DFT results

With DFT-r2SCAN, we obtain for YScN2 [C2/m] a harmonic average of the effective mass of holes over crystal directions of 0.373 m₀.
Calculations on LaSbO4 [C2/c, #15] with PBEsol+D3(BJ) (remark: doubtful) yield a harmonic average of the effective mass of holes over crystal directions of 2.011 m₀.
Calculations on Cd2HgC3N6 [C2/m, #12] with SCAN+rVV10 (remark: doubtful) yield a harmonic average of the effective mass of holes over crystal directions of 0.763 m₀.
Calculations on Cs2HOCl [P21/m, #11] with HISS (remark: doubtful) yield a harmonic average of the effective mass of holes over crystal directions of 3.295 m₀.
Calculations on B5P2AsSb2 [P1, #1] with HSE03 yield a harmonic average of the effective mass of holes over crystal directions of 0.321 m₀, a G_VRH of 128.7 GPa, an aggregate Young's modulus Y (VRH) of 294.7 GPa, an isotropic Poisson ratio (VRH) of 0.144, a Vickers hardness HV from an empirical formula of 19.44 GPa and a polycrystalline longitudinal sound velocity of 7.821 km s⁻¹.
Calculations on Al2TeSe4 [I4/m, #87] with DFT (LDA) yield a harmonic average of the effective mass of holes over crystal directions of 0.917 m₀.
Calculations on Pb3S2I2 [C2/m] with r²SCAN+SOC yield a harmonic average of the effective mass of holes over crystal directions of 0.342 m₀.
Calculations on CsCdTlCl6 [P312, #149] with SCAN+rVV10 (remark: doubtful) yield a harmonic average of the effective mass of holes over crystal directions of 4.400 m₀.
Calculations on Li2RaGeSe4 [I-42m, #121] with MS0 yield a harmonic average of the effective mass of holes over crystal directions of 0.879 m₀.
With DFT-r2SCAN, we obtain for MgAl2Se2Te2 [C2, #5] (remark: doubtful) a harmonic average of the effective mass of holes over crystal directions of 0.891 m₀.
With DFT-PBEsol, we obtain for Mg2Pb6Te5SSe2 [P1] a harmonic average of the effective mass of holes over crystal directions of 0.164 m₀ and an alloy formation enthalpy from the Cm parent compounds MgPb3S3Se and MgPb3Te3Se of 10.46 meV/atom.
Calculations on Ga2SeTe2 [Cc] with OFR2 yield a harmonic average of the effective mass of holes over crystal directions of 0.431 m₀.
With DFT-PBEsol, we obtain for K2RbAg3O6 [P2/m, #10] a harmonic average of the effective mass of holes over crystal directions of 1.607 m₀, a G_VRH of 21.77 GPa, an aggregate Young's modulus Y (VRH) of 57.04 GPa, an ω_max(Γ) of the simulation cell of 574.1 1/cm, an alloy formation enthalpy from the Pmmm parent compounds RbAgO2 and KAgO2 of 2.127 meV/atom and an isotropic Poisson ratio (VRH) of 0.310.
Calculations on Mg2ZrO4 [C2/m, #12] with AM05 yield a harmonic average of the effective mass of holes over crystal directions of 0.975 m₀.
With TASK, we obtain for Al3GaGe4Se4 [Pm] a harmonic average of the effective mass of holes over crystal directions of 0.216 m₀.
Calculations on ordered Zn0.375Cd0.625Se0.125Te0.875 [Pmm2, #25] with mBJ yield a harmonic average of the effective mass of holes over crystal directions of 0.339 m₀ and an optical transition energy (median) of 5.088 eV.
With DFT (LDA), we obtain for Sr2MgS3 [P-3m1] a harmonic average of the effective mass of holes over crystal directions of 0.473 m₀.
With SCAN, we obtain for Be6NiO8 [Fm-3m, #225] a harmonic average of the effective mass of holes over crystal directions of 0.992 m₀.
With r²SCAN+D3(BJ), we obtain for a sheet of LiCN4H2O [P-1, #2] (1 layer thick) (remark: doubtful) a harmonic average of the effective mass of holes over crystal directions of 7.110 m₀.
With DFT-PBEsol, we obtain for Ba3CaTe3Se [Amm2] a harmonic average of the effective mass of holes over crystal directions of 0.361 m₀ and an alloy formation enthalpy from the Cmmm parent compounds Ba3CaSe4 and Ba3CaTe4 of 21.35 meV/atom.
Calculations on ordered Mg0.5Cd0.5Te0.75Se0.25 [C2, #5] with DFT-PBEsol yield a harmonic average of the effective mass of holes over crystal directions of 0.297 m₀, a G_VRH of 13.20 GPa, an aggregate Young's modulus Y (VRH) of 35.73 GPa, an ω_max(Γ) of the simulation cell of 272.1 1/cm, an alloy formation enthalpy from the I-42d parent compounds MgCdSe2 and MgCdTe2 of 6.589 meV/atom and an isotropic Poisson ratio (VRH) of 0.354.
Calculations on Y2ScN3 [Immm] with MS-PBEl yield a harmonic average of the effective mass of holes over crystal directions of 0.376 m₀.
With mBJ, we obtain for ordered Cd0.375Zn0.625O [Pm, #6] a harmonic average of the effective mass of holes over crystal directions of 1.071 m₀.
With MS2, we obtain for BeCdSnSiP4 [I-4, #82] a harmonic average of the effective mass of holes over crystal directions of 0.284 m₀.
Calculations on MgBePbGeP4 [I-4, #82] with DFT (LDA) yield a harmonic average of the effective mass of holes over crystal directions of 0.203 m₀.
With DFT (LDA), we obtain for a sheet of CuTeSeCl [P21/c, #14] (1 layer thick) a harmonic average of the effective mass of holes over crystal directions of 0.836 m₀.
With LDA+U, we obtain for CaCdV2O7 [C2, #5] (remark: doubtful) a harmonic average of the effective mass of holes over crystal directions of 3.283 m₀.
Calculations on ordered In0.75Ga0.25Te0.25Se0.75 [Cm, #8] with r²SCAN+D3(BJ) yield a harmonic average of the effective mass of holes over crystal directions of 0.127 m₀.
With DFT-PBEsol, we obtain for La10N2O4Se7S [Cm] a harmonic average of the effective mass of holes over crystal directions of 2.049 m₀ and an alloy formation enthalpy from the C2/m parent compounds La5NO2S4 and La5NO2Se4 of -5.149 meV/atom.
With DFT-PBEsol, we obtain for Ca4Cu3AgTe4F4 [I-42m, #121] (remark: doubtful) a harmonic average of the effective mass of holes over crystal directions of 0.456 m₀.
With mBJ, we obtain for PdPtSe2O6 [P-1, #2] a harmonic average of the effective mass of holes over crystal directions of 2.735 m₀.
Calculations on LiH3O2 [C2/m, #12] with r²SCAN+D3(BJ) (remark: doubtful) yield a harmonic average of the effective mass of holes over crystal directions of 3.193 m₀.